DFT results

According to HSE, Rh_Zr in HZO (P21) (ordered alloy) has a distance from the Rh atom to its nearest neighbour, O (charge 0) of 1.95 Å, a displacement of the Rh atom from the lattice site (charge 0) of 0.28 Å, a distance from the Rh atom to its nearest neighbour, O (charge -1) of 2.00 Å, a displacement of the Rh atom from the lattice site (charge -1) of 0.37 Å, a distance from the Rh atom to its nearest neighbour, O (charge -2) of 2.06 Å and a displacement of the Rh atom from the lattice site (charge -2) of 0.35 Å.
At the DD-RSH-CAM level, Rh_Be in wurtzite beryllium oxide (P63mc) shows a distance from the Rh atom to its nearest neighbour, O (charge +3) of 1.78 Å, a displacement of the Rh atom from the lattice site (charge +3) of 0.27 Å, a distance from the Rh atom to its nearest neighbour, O (charge +2) of 1.85 Å, a displacement of the Rh atom from the lattice site (charge +2) of 0.28 Å, a distance from the Rh atom to its nearest neighbour, O (charge +1) of 1.94 Å and a displacement of the Rh atom from the lattice site (charge +1) of 0.21 Å.
At the r²SCAN level, Rh_Zr in PZT 50/50 (R3m) shows a distance from the Rh atom to its nearest neighbour, O (charge -1) of 2.02 Å, a displacement of the Rh atom from the lattice site (charge -1) of 0.21 Å, a distance from the Rh atom to its nearest neighbour, O (charge -5) of 2.00 Å and a displacement of the Rh atom from the lattice site (charge -5) of 1.27 Å.